Computed values

| formula | case | theory | remark | forward reaction barrier from the adsorbed state [eV] | E$_{TS}$ − E(separated reactants) [eV] | energy barrier of the reverse surface reaction, from adsorbed products [eV] | maximum uphill energy along the full pathway through desorption, from any state to any later one [eV] |
|---|---|---|---|---|---|---|---|
| α-cristobalite SiO2(101) with 4.9 single silanols per nm² | reaction O-MoCl4* + BEt3 → O-MoEtCl3* + BEt2Cl (ligand swap with a co-reactant; following O-H* + MoCl5 → O-MoCl4* + HCl; the grafted Mo is bonded to one O of the surface), 1.63 nm² cell | RPBE//r2SCAN+rVV10 | not checked against measurements | 1.28 | 1.57 | 0.64 | 1.57 |